DFT results

Crystal	Symmetry	System	Functional	Remark	Result
rhombohedral Ca2Pd3Si	R-3m, no. 166	-	DFT (PBEsol)	-	electronic density of states near the Fermi level (within about 0.4 eV) 0.371 states/eV per atom
tetragonal Pd9Sn2Bi	P4/mmm, no. 123	lead-on-tin substitution (Pb_Sn), 1 in 4	AM05	-	electronic density of states near the Fermi level (within about 0.4 eV) 0.361 states/eV per atom
monoclinic silver nickelate (AgNiO2)	C2/m, no. 12	(100) surface, 5.2 Å film	r²SCAN+rVV10	doubtful: it includes the strain energy of another functional's geometry	surface energy per unit area 0.32 J m-2
(11-20) rhombohedral GaAl2B2As5 surface	R3m, no. 160	7.5 Å film	rev-vdW-DF2	-	theoretical bandgap energy 0.93 eV